ordered Cd0.5Zn0.5S [P3m1] by r²SCAN → formation energy per atom -0.85 eV/atom
La3TlZn2 [P-3m1] by GGA-PBEsol → formation energy per atom -0.32 eV/atom
Fe5Ni [P4/mmm] by r²SCAN (remark: not the ground state) → formation energy per atom 0.01 eV/atom
Ta4AlSi [I422] by LDA → formation energy per atom -0.37 eV/atom
CaRu2GeP [I4mm] by MS-PBEl → formation energy per atom -0.72 eV/atom
ordered In0.8Ga0.2As0.6Sb0.4 [R3m] by r²SCAN+rVV10 → formation energy per atom -0.24 eV/atom
CaMn2As2 [P-3m1] by HSE (remark: not the ground state) → formation energy per atom -0.85 eV/atom
ordered Zn0.4Cd0.6S0.2Se0.8 [Imm2] by LDA (remark: doubtful: it includes the strain energy of another functional's geometry) → formation energy per atom -0.59 eV/atom
Ga3AlNAs3 [Cm] by MACE-MPA-0 (machine-learned potential) → formation energy per atom -0.31 eV/atom
CoMn7 [Fm-3m] by PET-OMat-S (machine-learned potential) → formation energy per atom -0.03 eV/atom
Cd8S7Se [P3m1] by GGA-PBEsol → formation energy per atom -0.63 eV/atom
CdSn2I6 [C2/m] by SCAN+rVV10 → formation energy per atom -0.77 eV/atom